crystal & space group & case & functional & Voronoi spin population of the atom [electrons] & s contribution to the site's PAW-sphere spin magnetisation [electrons] & p-orbital spin population in the atom's PAW sphere [electrons] & d contribution to the site's PAW-sphere spin magnetisation [electrons] \\
\hline
diamond cubic Si & Fd-3m & Ni on Si's site, charge -2, spin 1, about C3v symmetry, nucleus: Si with 4 Si at 2.36 Å, 5.9 Å from the atom with the most spin, mean of 6 alike & HSE06 & 0.022 & 0.003 & 0.008 & 0.001 \\